Simulation summary

B at the Σ9 (221)[1-10] symmetric tilt grain boundary in fcc Rh, one solute atom per 0.87 nm² by RPBE (remark: the same calculation in r2SCAN missed its lab check) => solute trapping energy at the most stable trap site relative to an interstitial site in bulk Rh, negative if trapped -0.91 eV